- orthorhombic IrTaB in Pnma, No. 62: r²SCAN magnetization M 0.00 Bohr magnetons per atom